Sr2Rh4NiSb3 (P-4m2), neutral Sb vacancy (4-fold site), 30-atom cell, from the pure elements by PET-OMat-S (machine-learned potential) -> E_form 2.65 eV